Calculations on Ba on Ge's site in rutile GeO2 (P42/mnm) with DFT (r2SCAN) yield a closest barium–oxygen distance, charge state 0 of 2.05 angstrom, a Ba off-site displacement, q = 0 of 0.58 angstrom, a closest barium–oxygen distance, charge state -1 of 2.17 angstrom, a Ba off-site displacement, q = -1 of 0.57 angstrom, a closest barium–oxygen distance, charge state -2 of 2.21 angstrom and a Ba off-site displacement, q = -2 of 0.60 angstrom.